DFT results

Crystal  Space group  Method  K$_0$ [GPa]
Lu$_2$Mo$_3$O$_{12}$  C2/c, No. 15  DFT (r2SCAN)  85
ordered Mg$_{0.5}$Zn$_{0.5}$Pt  I4/mmm, No. 139  DFT (r2SCAN)  165
Rb$_3$N$_2$F$_9$  P321, No. 150  r²SCAN+rVV10  8
Nb$_5$Ga$_2$Sb  I4/mcm, No. 140  DFT (r2SCAN)  179
Cs$_8$Ni$_3$O$_8$  C2/m, No. 12  r²SCAN+U+rVV10  23
ScHfPt$_6$  P4/mmm, No. 123  DFT (r2SCAN)  234
C$_7$H$_{10}$O$_6$  P2$_1$, No. 4  r²SCAN+rVV10  16
CaThP$_2$  R-3m, No. 166  r²SCAN+rVV10  75
Sr$_3$LaTi$_2$O$_8$  P1, No. 1  r²SCAN+U  131
Cs$_2$CrCl$_5$·4H$_2$O  C2/c, No. 15  r²SCAN+U  14
MoPd$_2$Au  P4/mmm, No. 123  DFT (r2SCAN)  197
CrZn7  Fm-3m  DFT (r2SCAN)  91